At the HISS level, N on O's site near the interface of amorphous Al2O3 on amorphous InGaZnO4 (2.5 Å into the amorphous InGaZnO4 from interface 1) (remark: one site in one model; shallow levels aren't counted; includes a wider rearrangement of the stack; a more oxidized form may be more stable) shows an equilibrium charge state for E_F = E_VBM of a-InGaZnO4 of 5 e.